LDA run on CaCo3V4O12 [Im-3] finished: DOS within ~0.4 eV of EF = 0.969 states/eV per atom, degree of spin polarisation around EF = -43.03 %, largest on-site spin moment = 1.695 μB
TASK run on cesium tetraiodoferrate(III) (CsFeI4) [No. 1] finished: net spin magnetic moment per cell = 20 μB, largest on-site spin moment = 3.853 μB
vdW-DF-cx run on Bi2Si3O9 [P63/m], Cr substituting for Bi, 1 in 4 (remark: doubtful: it includes the strain energy of another functional's geometry) finished: energy of substitution = -0.2 eV
r2SCAN+SOC run on ScRu2P2 (1 0 0) [No. 139], slab thickness = 4.0 Å finished: surface energy = 2.0 J/m²